Simulation summary

With HSEsol, we obtain for tetragonal La$_{2}$Ir$_{3}$CuGa$_{4}$ [P$\bar{4}$m2] (-1% isotropic strain within the (110) plane) (remark: doubtful) an energy relative to the unstrained cell of 1.075 meV/atom.

With HSE06 hybrid DFT, we obtain for YCu2Sn2 [P4/nmm] (+1% biaxial strain in the (001) plane) an energy relative to the unstrained cell of 1.597 meV/atom and a mean in-plane stress, positive in tension of 1.224 GPa.

Calculations on orthorhombic SrPdFeAs$_{2}$ [F222] (+2.4% uniaxial deformation along [001], cell otherwise fixed) with PET-OMat-S (machine-learned potential) yield an energy relative to the unstrained cell of 1.603 meV/atom and a uniaxial stress, positive in tension of 1.013 GPa.

With r2SCAN meta-GGA, we obtain for rhombohedral Zn$_{2}$LaBiO$_{6}$ [R$\bar{3}$] (under +5.4% shear between [11$\bar{2}$0] and [1$\bar{1}$00]) an energy relative to the unstrained cell of 7.524 meV/atom and a shear stress of 3.132 GPa.

Calculations on PdTe2 [P-3m1] (+3% biaxial strain in the (10-10) plane) with PET-OMat-S (machine-learned potential) yield an energy relative to the unstrained cell of 10.61 meV/atom and a mean in-plane stress, positive in tension of 2.193 GPa.

Calculations on orthorhombic LaNiO$_{3}$ [Imma] (-4.5% isotropic strain within the (001) plane) with PET-OMat-S (machine-learned potential) yield an energy relative to the unstrained cell of 40.81 meV/atom and a mean in-plane stress, positive in tension of -13.41 GPa.

With GFN1-xTB (tight binding), we obtain for a 2D sheet of GaB$_{3}$N$_{2}$P$_{2}$ (+2% in-plane uniaxial strain perpendicular to the shortest lattice vector) an energy relative to the unstrained cell of 3.715 meV/atom and a uniaxial stress, positive in tension of 2.797 N/m.

With CHGNet 0.3.0 (machine-learned potential), we obtain for tetragonal HfZrTi$_{2}$Cu$_{4}$Si$_{8}$ [I4mm] (under +1.5% shear between [110] and [001]) an energy relative to the unstrained cell of -0.781 meV/atom and a shear stress of -0.380 GPa.

Calculations on Sc3InN4 [Pm-3m] (+2% biaxial strain in the (001) plane) with DFT-LDA yield an energy relative to the unstrained cell of 11.52 meV/atom and a mean in-plane stress, positive in tension of 7.783 GPa.

With PET-OMAD-S (machine-learned potential), we obtain for Sn4Ge4SeSTe6 [Pm] ((001) plane strained biaxially by -1%) an energy relative to the unstrained cell of 0.913 meV/atom and a mean in-plane stress, positive in tension of -0.556 GPa.

With DFT (PBEsol), we obtain for cubic Cs$_{2}$PtI$_{6}$ [Fm$\bar{3}$m] (+1.5% isotropic strain within the (111) plane) an energy relative to the unstrained cell of 1.183 meV/atom and a mean in-plane stress, positive in tension of 0.311 GPa.

With PET-OMAD-S (machine-learned potential), we obtain for B2 PdAl [Pm-3m] (+1.6% biaxial strain in the (001) plane, other dimensions held) an energy relative to the unstrained cell of 7.051 meV/atom and a mean in-plane stress, positive in tension of 4.817 GPa.

Calculations on Ag2TeCl6 [R-3] (-1% biaxial strain in the (11-20) plane) with r2SCAN+D3(BJ) yield an energy relative to the unstrained cell of 0.631 meV/atom and a mean in-plane stress, positive in tension of -0.281 GPa.

Calculations on rhombohedral Sn$_{2}$Ge$_{5}$Se$_{7}$ [R$\bar{3}$m] (-3% isotropic strain within the (0001) plane) with DFT (PBEsol) yield an energy relative to the unstrained cell of 10.97 meV/atom and a mean in-plane stress, positive in tension of -2.294 GPa.

With rev-vdW-DF2, we obtain for rhombohedral Tl$_{3}$AsSe$_{3}$ [R3m] (+2.25% [1$\bar{1}$00] uniaxial strain) an energy relative to the unstrained cell of 0.681 meV/atom and a uniaxial stress, positive in tension of 0.293 GPa.

Calculations on trigonal InAlB$_{2}$P$_{4}$ [P3m1] (-3% isotropic strain within the (0001) plane) with PET-MAD-S 1.6 (machine-learned potential) yield an energy relative to the unstrained cell of 16.40 meV/atom and a mean in-plane stress, positive in tension of -5.166 GPa.

Calculations on tetragonal Ba$_{2}$CuNi$_{3}$P$_{8}$ [P$\bar{4}$m2] (-3.6% [110] uniaxial strain) with PET-MAD-S 1.6 (machine-learned potential) yield an energy relative to the unstrained cell of 9.201 meV/atom and a uniaxial stress, positive in tension of -4.474 GPa.

With BEEF-vdW, we obtain for Pb2Sn2S3Te [Pmm2] (-1.2% uniaxial strain along [100]) an energy relative to the unstrained cell of 0.691 meV/atom and a uniaxial stress, positive in tension of -0.622 GPa.

With EAM (force field), we obtain for hexagonal Co$_{2}$Al$_{5}$ [P6$_{3}$/mmc] (+1.6% isotropic strain within the (11$\bar{2}$0) plane) (remark: doubtful: the cells may differ in a second way, such as a distortion that only some of them made, so their differences needn't come from the stated change) an energy relative to the unstrained cell of -7.986 meV/atom and a mean in-plane stress, positive in tension of -2.093 GPa.

Calculations on trigonal ZrMo$_{2}$O$_{8}$ [P$\bar{3}$m1] (+2% [11$\bar{2}$0] uniaxial strain) with rev-vdW-DF2 (remark: doubtful: a reported test of magnetic order or of stability may not show what is said of it) yield an energy relative to the unstrained cell of 0.137 meV/atom.

With MACE-MPA-0+D3(BJ) (machine-learned potential), we obtain for triclinic C$_{4}$H$_{6}$Cl$_{10}$Ge$_{4}$ [P$\bar{1}$] (+0.5% [010] uniaxial strain) an energy relative to the unstrained cell of 0.001 meV/atom and a uniaxial stress, positive in tension of 0.021 GPa.

Calculations on trigonal SiSe$_{2}$ [P$\bar{3}$m1] (-3% [11$\bar{2}$0] uniaxial strain) with MACE-MPA-0+D3(BJ) (machine-learned potential) yield an energy relative to the unstrained cell of 8.057 meV/atom and a uniaxial stress, positive in tension of -4.216 GPa.

With PET-MAD-S 1.6 (machine-learned potential), we obtain for orthorhombic InVO$_{4}$ (+2% isotropic strain within the (001) plane) an energy relative to the unstrained cell of 6.009 meV/atom and a mean in-plane stress, positive in tension of 3.500 GPa.

With r2SCAN meta-GGA, we obtain for Fe2TeSeS2 [Pm] ((100) plane strained biaxially by +2%) an energy relative to the unstrained cell of 10.21 meV/atom and a mean in-plane stress, positive in tension of 5.020 GPa.